Computed values

formula & space group & method & resistivity at 300 K [μΩ cm] \\
\hline
IrB & Cmcm, #63 & DFT-r2SCAN & 11.0 \\
In3Pd2Ba & Cmcm, #63 & DFT-r2SCAN & 42.0 \\
Al2TaTi3C2 & P3m1, #156 & PBEsol with spin–orbit coupling & 20.0 \\
Bi4Sc5Te & I4/m, #87 & PBEsol with spin–orbit coupling & 27.0 \\
MgCuAl2 & Cmcm & DFT-r2SCAN & 6.3 \\
ZrScN & P-6m2, #187 & DFT-r2SCAN & 48.0 \\
ordered Hf0.5Zr0.5C & P4/mmm, #123 & PBEsol with spin–orbit coupling & 16.0 \\
Cu4LaP3 & P4/nmm, #129 & DFT-r2SCAN & 31.0 \\
Cu2ThSi2 & I4/mmm, #139 & DFT-r2SCAN & 25.0 \\
SnZn2Hf & P4/mmm, #123 & DFT-r2SCAN & 12.0 \\
TaTiN & P3m1, #156 & PBEsol with spin–orbit coupling & 23.0 \\
Al4GaAu3Y2 & P-4m2, #115 & PBEsol with spin–orbit coupling & 21.0 \\